Computed values

With PBEsol, we obtain for a tetragonal U2Rh2In(100) slab (P4/mbm) (slab thickness = 7.5 Å) a magnetization M of 0.8 μB/atom.
With LDA, we obtain for orthorhombic Mn3FeCo4 (Pmm2) (remark: doubtful) a magnetization M of 0.2 μB/atom.
Calculations on a rhombohedral Co2PtNi2(10-11) slab (R-3m) (slab thickness = 8.9 Å) with r²SCAN yield a magnetization M of 1.2 μB/atom.
Calculations on CoNi (P-6m2) with PBEsol yield a magnetization M of 1.2 μB/atom. Experiment gives CoNi (Fm-3m) a saturation moment per atom of 1.2 μB (extrapolated to 0 K and infinite field, magnetic induction).